DFT results

[r2SCAN] Ca2(BO3)Cl (P21/c): single-crystal elastic constant C46 = -9.0 GPa
[r2SCAN] InAlS2 (I4/mcm): single-crystal elastic constant C11 = 72.3 GPa, single-crystal elastic constant C12 = 23.6 GPa, single-crystal elastic constant C13 = 12.7 GPa, single-crystal elastic constant C33 = 132 GPa, single-crystal elastic constant C44 = 27.9 GPa, single-crystal elastic constant C66 = 17.2 GPa
[r2SCAN+U+rVV10] MnN2F4 (C2/m): single-crystal elastic constant C46 = -0.3 GPa
[r2SCAN] Sc7Au2S2 (Imm2): single-crystal elastic constant C11 = 132 GPa, single-crystal elastic constant C12 = 75.7 GPa, single-crystal elastic constant C13 = 66.3 GPa, single-crystal elastic constant C22 = 156 GPa, single-crystal elastic constant C23 = 55.7 GPa, single-crystal elastic constant C33 = 125 GPa
[r2SCAN+rVV10] NaC10NF14 (P-1): single-crystal elastic constant C24 = -2.5 GPa, single-crystal elastic constant C25 = 0.0 GPa, single-crystal elastic constant C26 = -2.5 GPa, single-crystal elastic constant C34 = 0.2 GPa, single-crystal elastic constant C35 = -3.5 GPa, single-crystal elastic constant C36 = -3.7 GPa
[r2SCAN+rVV10] Sr2Sb3 (P21/c): single-crystal elastic constant C46 = -0.1 GPa
[r2SCAN] Fe13Ge3 (Pm-3m): single-crystal elastic constant C11 = 152 GPa, single-crystal elastic constant C12 = 151 GPa, single-crystal elastic constant C44 = 102 GPa
[r2SCAN] Heusler ScPd2Al (Fm-3m): single-crystal elastic constant C11 = 183 GPa, single-crystal elastic constant C12 = 123 GPa, single-crystal elastic constant C44 = 55.9 GPa
[r2SCAN] BaAgB3S6 (Cc): single-crystal elastic constant C44 = 5.8 GPa, single-crystal elastic constant C55 = 5.9 GPa, single-crystal elastic constant C66 = 18.5 GPa, single-crystal elastic constant C15 = 7.4 GPa, single-crystal elastic constant C25 = 1.8 GPa, single-crystal elastic constant C35 = -0.4 GPa
[r2SCAN] CaTi2N3 (Immm): single-crystal elastic constant C11 = 267 GPa, single-crystal elastic constant C12 = 89.6 GPa, single-crystal elastic constant C13 = 91.8 GPa, single-crystal elastic constant C22 = 399 GPa, single-crystal elastic constant C23 = 130 GPa, single-crystal elastic constant C33 = 372 GPa
[r2SCAN] MnTh2N3 (Immm): single-crystal elastic constant C44 = 125 GPa, single-crystal elastic constant C55 = 92.0 GPa, single-crystal elastic constant C66 = 97.7 GPa
[r2SCAN] In2SnSiP4 (Fmm2): single-crystal elastic constant C11 = 100 GPa, single-crystal elastic constant C12 = 27.2 GPa, single-crystal elastic constant C13 = 38.6 GPa, single-crystal elastic constant C22 = 176 GPa, single-crystal elastic constant C23 = 50.8 GPa, single-crystal elastic constant C33 = 63.8 GPa
[r2SCAN] ZrTiCo11 (Imm2): single-crystal elastic constant C44 = 53.4 GPa, single-crystal elastic constant C55 = 84.2 GPa, single-crystal elastic constant C66 = 83.8 GPa
[r2SCAN] BaCu2RhF8 (C2/m) (remark: elastically unstable): single-crystal elastic constant C11 = 64.5 GPa, single-crystal elastic constant C12 = 30.3 GPa, single-crystal elastic constant C13 = 32.0 GPa, single-crystal elastic constant C22 = 43.5 GPa, single-crystal elastic constant C23 = 22.1 GPa, single-crystal elastic constant C33 = 84.2 GPa
[r2SCAN+rVV10] C11H14N2O4 (P21): single-crystal elastic constant C44 = 11.0 GPa, single-crystal elastic constant C55 = 8.1 GPa, single-crystal elastic constant C66 = 5.6 GPa, single-crystal elastic constant C15 = 0.5 GPa, single-crystal elastic constant C25 = -3.0 GPa, single-crystal elastic constant C35 = -3.4 GPa
[r2SCAN] Mg4Rh7Sb6 (Im-3m): single-crystal elastic constant C11 = 226 GPa, single-crystal elastic constant C12 = 81.5 GPa, single-crystal elastic constant C44 = 63.4 GPa